Simulation summary

C adatom overlayer on Ir(100) (periodic surface cell of 1.19 square nanometres) was studied in optB88-vdW//rev-vdW-DF2 (remark: the surface itself rearranges), where its mean formation energy per adsorbate (10.1 per nm², against CH4(g) and H2(g)) equals 1.56 eV and its mean formation energy per adsorbate (15.1 per nm², against CH4(g) and H2(g)) equals 1.94 eV.